Q: What does r2SCAN give for Zn2Cd4Se5Te (Cm)?
A: The electron effective mass is 0.11 electron masses.

Task: estimate the r2SCAN result for Y2Sc3N5 (I4/mmm) (remark: doubtful).
Answer: electron effective mass 0.23 electron masses

Q: What does HSE06 give for AlB2PAs2 (Imm2)?
A: The electron effective mass is 0.34 electron masses.

Task: estimate the SCAN+rVV10 result for YRhTe (F-43m).
Answer: electron effective mass 0.09 electron masses

Task: estimate the r2SCAN result for TaYBa2O6 (C2/m) (remark: doubtful).
Answer: electron effective mass 0.65 electron masses

Q: What does r2SCAN give for HgZn2Te3 (Imm2)?
A: The electron effective mass is 0.07 electron masses.

Q: What does HLE17 give for TiCu4Se4 (I-42m)?
A: The electron effective mass is 1.92 electron masses.

Q: What does PBEsol give for InKRb2I2Br2 (P2/m) (remark: doubtful)?
A: The electron effective mass is 0.48 electron masses.

Task: estimate the r2SCAN result for HfPtS2Se2 (C2/m).
Answer: electron effective mass 0.28 electron masses

Task: estimate the PBEsol result for Sr2MgS3 (P-3m1).
Answer: electron effective mass 0.42 electron masses

Task: estimate the PBEsol result for Pb4SeS2Te (C2/m) (remark: doubtful).
Answer: electron effective mass 0.12 electron masses

Q: What does r2SCAN give for CdAgCsO2 (C2/m)?
A: The electron effective mass is 0.32 electron masses.